DFT results

The (0001) surface of A-type Lu2O3 (space group P-3m1) (5.8 Å film) was studied in DFT-PBEsol, where its ionization potential equals 6.5 eV.

Within DFT-PBEsol, hexagonal close-packed zinc metal(0001) surface (9.9 Å thin film) (remark: doubtful) is found to have a density of states N(E) averaged over approximately E_F ± 0.2 eV of 0.178 states/eV per atom.

Within MS2, InGa2As3(010) surface (space group Imm2) (18.3 Å thin film) is found to have an electron affinity (EA) of 4.3 eV.

A sheet of Bi2InSbS2Te4 was studied in DFT (r2SCAN) (remark: doubtful), where its ionization potential equals 5.4 eV.

Within TPSS, Ta_Ti in rock-salt titanium(III) nitride (space group Fm-3m) (1 out of 16) is found to have a density of states N(E) averaged over approximately E_F ± 0.4 eV of 0.408 states/eV per atom.

cadmium tin diphosphide chalcopyrite(110) surface (4.2 Å thin film) was studied in DFT (r2SCAN), where its electron affinity (EA) equals 4.2 eV. In the lab, CdSnP2 (chalcopyrite, I-42d) shows an electron affinity of 4.41 eV.

Within DFT-PBE, As_Si (site 1 of 4) in Hf2ZrTiSi4 (space group Pm) (1 out of 16) is found to have a density of states N(E) averaged over approximately E_F ± 0.4 eV of 0.345 states/eV per atom.

Within DFT-PBE, the (010) surface of MnFe2Co (space group Imm2) (4.0 Å film) is found to have a net spin moment of 2.6 μB/atom.

Within DFT-PBEsol, Al4PAs2Sb (space group Cm) is found to have a volume per atom of 24 Å3/atom.

Within DFT (r2SCAN), Hf4TiSnSi2O16 (space group P-4m2) is found to have a calculated energy band gap of 4.5 eV.

Within DFT (r2SCAN), Sn4Ge3C (space group P-43m) (remark: doubtful: it includes the strain energy of another functional's geometry) is found to have a formation energy of 0.4 eV atom⁻¹.

BiSb3Se2Te3S (space group Cm) was studied in PBE+D3(BJ), where its calculated density equals 6.550 g cm⁻³, its ⟨d_NN⟩ equals 2.868 Å, its unit cell dimension a equals 19.75 Å, its unit-cell edge length b equals 4.160 Å, its c lattice constant equals 7.149 Å and its β angle of the conventional unit cell equals 98.08 degrees.